Calculated properties

With r²SCAN+rVV10, we obtain for the reaction Si-O + H2O → Si-OH + H-O of one molecule with one Si-O bond in densified a-SiO$_2$ (at one 1.64 Å bond picked for a low product, with the attacked Si bonded to 4 O, and the leaving O to 2 Si at an angle of 123° to the bond, at the transition state) (remark: the glass is a bond-switching model) a net charge on the attacked Si by Bader partitioning of 3.25 e, a net Bader charge on the departing O of -1.54 e, a Bader charge on the O atom of the molecule of -1.41 e and a net Bader charge on the transferring H of 0.67 e. With r²SCAN+rVV10, we obtain for the reaction Si-O + HF → Si-F + H-O of one molecule with one Si-O bond in porous organosilicate glass (SiCOH) with two methyl groups to three Si (modelled as Si27C18O45H54) (at one 1.63 Å bond picked for a low product, with the attacked Si bonded to 3 O and 1 C, and the leaving O to 2 Si at an angle of 138° to the bond, before the molecule comes) (remark: the glass is a bond-switching model) a net charge on the attacked Si by Bader partitioning of 3.16 e and a net Bader charge on the departing O of -1.64 e.